Formula  Space group  Case  Method  Remark  Atomic volume [Å³/atom]
MgSe₂Zn  P4̄m2, no. 115  +0.75% equibiaxial strain in (001)  WC  -  25
Be₃Te₅Zn₂  R3m, no. 160  -  r2SCAN  -  25
TiNiPd2  P4/mmm  -  PBEsol  -  13
GaIn₅S₈  I4̄, no. 82  at a pressure of 2 GPa  r2SCAN  -  22
TlSiS3  P-31m  -  rVV10  -  23
AlAu₂Cd  P4/mmm, no. 123  -  HSE06  -  17
RbBrF6  R-3m  -  HSE06  -  17
CdLi₂Se₃SiTe  Cm, no. 8  -  SevenNet-l3i5 (machine-learned potential)  -  26
IrTiZn₂  F4̄3m, no. 216  -  SCAN+rVV10  -  14
C₂SiTi  R3m, no. 160  uniaxial strain ε = +0.5% along [0001]  SOGGA  -  12
C₃Ta₂V  P4/nmm, no. 129  -  BEEF-vdW  -  11
cubic antiperovskite Mg₃NSb  -  at a pressure of 6 GPa  r2SCAN  -  15
Cd₃MgSeTe₃  R3m, no. 160  -  CAM-B3LYP  -  33
AlK₂Te₄Tl  I4̄2m, no. 121  -  BEEF-vdW  -  36
K2Ba2BiSb  P-4m2  -  HSE06  -  48
Ag₃CrSe₄  P4̄3m, no. 215  -  HSE06  doubtful: the cell isn't fully relaxed  31
TiMoN  Pmn21  -  PBEsol  -  12
AgPdPt₃Sr  R3m, no. 160  -  r²SCAN+SOC  -  18
Si₇Sn  Cm, no. 8  -0.8% equibiaxial strain in (001)  GFN1-xTB (tight binding)  -  23
SnGeSi6  P-42m  +1.2% biaxial strain in the (001) plane  PET-OMAD-S (machine-learned potential)  -  22
Ag₃PdSc₄  P4/mmm, no. 123  -  PBEsol  -  19
FLaO₂Pb  P2₁/m, no. 11  -  HSE06  -  20
NbTa  Cmmm, no. 65  -  CHGNet 0.3.0 (machine-learned potential)  -  18
Mg₃O₄Zn  R3̄m, no. 166  -  r2SCAN  -  9